First-principles data

crystal  space group  method  result
MgIn2Se2S2  R-3m  r²SCAN  atomic volume 26.3 Å3/atom
SmRhSe  F-43m  GGA-PBE  atomic volume 21.9 Å3/atom
Cs2Ta3I5Cl4  C2/m  HSE  calculated smallest direct gap 1.91 eV; calculated SOC-corrected band gap 1.78 eV
KMg(CO3)(HCO3)·H2O  P2_1/c  PBE0  calculated smallest direct gap 7.50 eV; crystal density 2.00 g cm⁻³; decomposition energy (negative if stable) 29 meV/atom